DFT results

- amorphous InGaZnO4 (cooled at 270 K/ps), H atom (neighbours In at 1.75 Å (which has 5 O), Zn at 1.99 Å (4 O); nearest O at 2.52 and 2.55 Å) at interstitial H (charge -1; as H on metal; nearest metals In at 1.8 Å, Zn at 2.0 Å, Zn at 2.5 Å, Ga at 3.2 Å and Zn at 3.2 Å): r2SCAN meta-GGA (remark: such values missed their lab check, which had only other elements; a learned potential made the glass; usually not the lowest form at this charge; includes a lasting rearrangement of the glass) ²H quadrupolar coupling constant (C_Q) 0.066 MHz, asymmetry parameter η of the electric field gradient tensor 0.07
- splitting of surface-bound RuO(acac) into RuO* and acac* at Ru(0001), acac: acetylacetonate: harmonic transition-state theory on r2SCAN+rVV10//rev-vdW-DF2 (remark: the same calculation in rev-vdW-DF2 missed its lab check on barriers; close to its periodic image, so may depend on the cell's size; the barrier may be too low, as DFT didn't follow the whole path) log10 of the forward rate coefficient in s⁻¹ at 200 °C 5.9, log10 of the forward rate coefficient in s⁻¹ at 300 °C 7.2, log10 of the forward rate coefficient in s⁻¹ at 400 °C 8.1, log10 of the reverse rate constant in s⁻¹ at 300 °C, per site at unit coverages 8.2
- alpha-quartz SiO2 (P3221, No. 154), H_{i}, charge -1, atom: Si with 1 H at 1.51 Å and 4 O at 1.67 to 1.75 Å, 1.5 Å from the defect: r2SCAN ΔSCF (remark: such values missed their lab check; the frozen core may make Si's shifts 10 to 20% too large) ΔBE(Si 2p) vs. defect-free bulk -2.37 eV, Si 2p initial-state CLS vs. defect-free bulk -2.03 eV, screening contribution to the Si 2p binding-energy shift with respect to the pristine crystal -0.34 eV
- monoclinic HfO2 (P21/c, No. 14), (H_{i}–Zr_{Hf}) defect complex, charge +1, C1 symmetry, local vibrational mode: the 2nd highest of 2, a bend or wag of H across its bond to O: RPBE at r2SCAN's lattice vibrational frequency in the harmonic approximation 917 cm⁻¹